{"compound": "ordered CsAu3Se1.5S0.5", "space_group": "#8", "method": "r2SCAN", "isotropic aggregate VS [km s⁻¹]": 0.814, "Debye characteristic temperature from elastic data [K]": 86.24}